First-principles data

LDA on rescaled PBEsol geometries predicts that the solute W on the (111) surface of cubic Rh (rhodium) (Fm-3m) ((332) vicinal, no reconstruction, step B (close-packed, triangular microfacet), 12.3 Å terraces, 1 W/8.0 Å of step, vs. first-layer W_Rh at mid-terrace) (remark: not checked against measurements) has a site energy (in place of a step-edge Rh atom) of 0.18 eV, a site energy (in place of a top-layer Rh atom at the step's foot) of -0.54 eV, a site energy (attached to the step as an adatom, with the extra Rh atom at the bulk's energy) of 1.17 eV and a site energy (as an adatom on the terrace, with the extra Rh atom at the bulk's energy) of 2.42 eV.
GGA-PBEsol gives the solute Pd on the (110) surface of cubic Mo (molybdenum) (Im-3m) ((5 4 -1) vicinal without reconstruction, 11.5 Å wide terraces separated by steps running along [1-11], Pd–Pd spacing 8.1 Å parallel to the steps, with respect to Pd replacing an outermost-layer Mo atom midway between steps) (remark: not checked against measurements) a site energy (in place of a step-edge Mo atom) of -0.30 eV, a site energy (in place of a top-layer Mo atom at the step's foot) of 0.62 eV, a site energy (attached to the step as an adatom, with the extra Mo atom at the bulk's energy) of -0.27 eV and a site energy (as an adatom on the terrace, with the extra Mo atom at the bulk's energy) of 0.14 eV.
r2SCAN (VASP) predicts that Ru on Al's site at the coherent twin boundary on (111) in cubic Al3Sc (scandium trialuminide) (Pm-3m) (mirror-related twin domains, vs. its bulk position) (remark: not checked against measurements) has a site energy (0.0 Å from the fault's middle, beside 8 Al and 4 Sc) of -0.209 eV, a site energy (2.3 Å from the fault's middle, beside 8 Al and 4 Sc) of 0.047 eV and a site energy (4.7 Å from the fault's middle, beside 8 Al and 4 Sc) of 0.004 eV.
HSE06 on r2SCAN geometries (VASP) gives interstitial Li at the intrinsic stacking fault on (111) in cubic AlSb (aluminum antimonide) (F-43m) (charge q = +1, vs. its ground-state bulk site on the polar fault's lower-energy side) (remark: not checked against measurements; uncertain by about 0.005 eV from the potential step across the fault) a site energy (1.7 Å from the fault's middle towards the cation face, beside 3 Al and 3 Sb) of -0.012 eV.
HSE06 on r2SCAN geometries (VASP) predicts that O on Ge's site at the intrinsic stacking fault on (111) in Ge (Fd-3m) (charge 0, relative to its site in the bulk) (remark: not checked against measurements) has a site energy (0.4 Å from the fault's middle, in hexagonal stacking) of -0.121 eV and a site energy (2.9 Å from the fault's middle, in hexagonal stacking) of -0.014 eV.